Calculated properties

r2SCAN meta-GGA gives Y3Mg3CuAuZn (space group P-6) a number of 4d electrons per yttrium atom in filled states of 2.4, an yttrium 4d band centre (filled states only, Fermi level at zero) of -1.64 eV, a number of 3d electrons per copper atom in filled states of 9.8, a copper 3d band centre (filled states only, Fermi level at zero) of -3.09 eV, a number of 5d electrons per gold atom in filled states of 9.6 and a gold 5d band centre (filled states only, Fermi level at zero) of -5.18 eV.